Computed values

When rhombohedral GaAlO3 (space group R32) is calculated with GGA-PBEsol, the unit-cell parameter a is 4.893 Å, the lattice parameter c is 26.48 Å, the theoretical density is 5.252 g/cm^3, the average nearest-neighbour interatomic distance is 1.888 Å, the smallest first-neighbour distance of oxygen is 1.866 Å and the longest O–neighbour distance in the first coordination sphere is 2.071 Å.
We ran PBE+D3(BJ) on monoclinic AgCu2In (space group Pm) and found that its cell volume per atom is 15.3 Å³/atom.